Computed values

## perovskite sodium magnesium hydride, calculated at 300 K
r2SCAN meta-GGA results
frequency below which heat is carried (50%): 76 cm-1
frequency below which heat is carried (90%): 254 cm-1

## LiB₁₃C₂ (Imma), calculated at 600 K
r2SCAN meta-GGA results
frequency below which heat is carried (50%): 176 cm-1
frequency below which heat is carried (90%): 578 cm-1

## YHfSbO₆ (P3̄1c), calculated at 300 K
r2SCAN meta-GGA results
frequency below which heat is carried (50%): 61 cm-1
frequency below which heat is carried (90%): 172 cm-1

## ordered Mg₀.₅Cd₀.₅Te (Pm), calculated at 300 K
r²SCAN+rVV10 results
frequency below which heat is carried (50%): 22 cm-1
frequency below which heat is carried (90%): 54 cm-1

## K₂LiMnO₄ (C2/m), calculated at 300 K
r²SCAN+U results
frequency below which heat is carried (50%): 58 cm-1
frequency below which heat is carried (90%): 165 cm-1

## cubic double perovskite Ba₂ScTaO₆, calculated at 600 K
r2SCAN meta-GGA results
frequency below which heat is carried (50%): 81 cm-1
frequency below which heat is carried (90%): 296 cm-1

## Sc2Te3 (Immm), at 600 K
r²SCAN+rVV10 results
frequency below which heat is carried (50%): 46 cm-1
frequency below which heat is carried (90%): 114 cm-1

## In₂Te₂S (Imm2), calculated at 600 K
r²SCAN+rVV10 results
frequency below which heat is carried (50%): 30 cm-1
frequency below which heat is carried (90%): 59 cm-1

## ZnMoN₂ (P6₃/mmc), calculated at 600 K
r2SCAN meta-GGA results
frequency below which heat is carried (50%): 185 cm-1
frequency below which heat is carried (90%): 317 cm-1

## CdIn₄Sb₄Se (R3m), calculated at 300 K
r²SCAN+rVV10 results
frequency below which heat is carried (50%): 27 cm-1
frequency below which heat is carried (90%): 61 cm-1

## RaAc₂PtO₅ (P4/mbm), calculated at 600 K
r2SCAN meta-GGA results
frequency below which heat is carried (50%): 64 cm-1
frequency below which heat is carried (90%): 293 cm-1

## La₂OS₂ (P2₁/c), calculated at 300 K
r2SCAN meta-GGA results
frequency below which heat is carried (50%): 43 cm-1
frequency below which heat is carried (90%): 122 cm-1

## NiSnO3 (R3c), at 300 K
r²SCAN+U results
frequency below which heat is carried (50%): 69 cm-1
frequency below which heat is carried (90%): 172 cm-1

## Ca₂Mo₃O₈ (P6₃mc), calculated at 300 K
r²SCAN+U results
frequency below which heat is carried (50%): 60 cm-1
frequency below which heat is carried (90%): 174 cm-1

## Gd2GeO5 (C2/c), at 600 K
r2SCAN meta-GGA results
frequency below which heat is carried (50%): 42 cm-1
frequency below which heat is carried (90%): 197 cm-1

## zirconia (Pca2₁), calculated at 600 K
r2SCAN meta-GGA results
frequency below which heat is carried (50%): 90 cm-1
frequency below which heat is carried (90%): 361 cm-1

## GaAl₂CrS₆ (C2/c), calculated at 600 K
r2SCAN meta-GGA results
frequency below which heat is carried (50%): 53 cm-1
frequency below which heat is carried (90%): 136 cm-1

## Mg4Se3S (Pm-3m), at 300 K
r2SCAN meta-GGA results
frequency below which heat is carried (50%): 43 cm-1
frequency below which heat is carried (90%): 111 cm-1

## V₈C₇ (P4₃32), calculated at 300 K
r2SCAN meta-GGA results
frequency below which heat is carried (50%): 122 cm-1
frequency below which heat is carried (90%): 192 cm-1

## Ba₃CoScO₆ (R3̄c), calculated at 600 K
r²SCAN+U results
frequency below which heat is carried (50%): 71 cm-1
frequency below which heat is carried (90%): 314 cm-1

## SiPN₃ (Cc), calculated at 300 K
r2SCAN meta-GGA results
frequency below which heat is carried (50%): 112 cm-1
frequency below which heat is carried (90%): 239 cm-1

## CuPt-type In₀.₅Ga₀.₅As, calculated at 300 K
r²SCAN+rVV10 results
frequency below which heat is carried (50%): 45 cm-1
frequency below which heat is carried (90%): 101 cm-1

## Sr₂Cu₃O₄Br₂ (I4/mmm), calculated at 600 K
r2SCAN meta-GGA results
frequency below which heat is carried (50%): 67 cm-1
frequency below which heat is carried (90%): 291 cm-1

## SrSi₂O₅ (Cmce), calculated at 300 K
r2SCAN meta-GGA results
frequency below which heat is carried (50%): 89 cm-1
frequency below which heat is carried (90%): 354 cm-1

## Nb2PS10 (P21212), at 300 K
r²SCAN+rVV10 results
frequency below which heat is carried (50%): 26 cm-1
frequency below which heat is carried (90%): 100 cm-1

## VPt (P4/mmm), calculated at 300 K
r2SCAN meta-GGA results
frequency below which heat is carried (50%): 103 cm-1
frequency below which heat is carried (90%): 189 cm-1

## Sr₂TmRuO₆ (P2₁/c), calculated at 600 K
r2SCAN meta-GGA results
frequency below which heat is carried (50%): 60 cm-1
frequency below which heat is carried (90%): 194 cm-1

## CaAl2Si2-type BaMg₂As₂, calculated at 300 K
r²SCAN+rVV10 results
frequency below which heat is carried (50%): 60 cm-1
frequency below which heat is carried (90%): 127 cm-1

## NaBa₃BiO₆ (R3̄c), calculated at 300 K
r2SCAN meta-GGA results
frequency below which heat is carried (50%): 44 cm-1
frequency below which heat is carried (90%): 120 cm-1

## ZrNb₃O₆ (R3̄), calculated at 600 K
r2SCAN meta-GGA results
frequency below which heat is carried (50%): 56 cm-1
frequency below which heat is carried (90%): 122 cm-1

## ErBi₂O₄I (P4/mmm), calculated at 300 K
r2SCAN meta-GGA results
frequency below which heat is carried (50%): 64 cm-1
frequency below which heat is carried (90%): 287 cm-1

## MgMn₂GaO₆ (P1), calculated at 600 K
r²SCAN+U results
frequency below which heat is carried (50%): 88 cm-1
frequency below which heat is carried (90%): 244 cm-1